First-principles data

Ni2Al3 in P-3m1, iodine trapped by the aluminum vacancy, lowest-energy Al site; r²SCAN (remark: not checked against measurements; the lowest interstitial has a host atom off its site, which may take a high barrier to reach; in the undisturbed crystal it would dissolve less, bind to vacancies much more strongly and perhaps move faster; includes the vacancy's move to another kind of site); common logarithm of the vacancy content per matrix atom that puts half of the I in I–vacancy complexes at 100 °C: -56.8; common logarithm of the vacancy content per matrix atom that puts half of the I in I–vacancy complexes at 400 °C: -31.4; common logarithm of the vacancy content per matrix atom that puts half of the I in I–vacancy complexes at 800 °C: -19.6